DFT (r2SCAN) gives a (10-10) slab of Sc<sub>3</sub>SiN<sub>2</sub> in P6<sub>3</sub>/mmc a work function φ of 2.9 eV.